Ti4GaC2As (P-6m2, #187), Ta_Ti (site 2 of 2), 1 in 16 / PBEsol / substitution energy: 0.19 eV
SnGe2Si5 (Pm, #6), P_Ge (next to 3 Si and 1 Sn), 1 in 8 / PBEsol / substitution energy: 0.19 eV
antiperovskite Ba3SnO (Pm-3m), Ge substituting for Sn, 1 in 7 / SCAN+rVV10 (remark: doubtful: it includes the strain energy of another functional's geometry) / substitution energy: 0.78 eV
KCuH2 (I-42d, #122), Zn_Cu, 1 in 8 / SevenNet-l3i5 (machine-learned potential) / substitution energy: 0.15 eV
Hf3Te2 (I4/mmm, #139), In_Hf (10-fold site), 1 in 15 / r2SCAN+rVV10 / substitution energy: 0.98 eV
TaV2Si6 (C222, #21), Hf_Ta, 1 in 4 / PET-OMAD-S (machine-learned potential) / substitution energy: 0.30 eV
Ag3In4Sn (P3m1), Pb substituting for In (next to 3 Ag and 9 In), 1 in 16 / PBEsol / substitution energy: 0.25 eV
Ti6Ge2Si (P31m, #157), As_Si, 1 in 6 / r2SCAN / substitution energy: -0.72 eV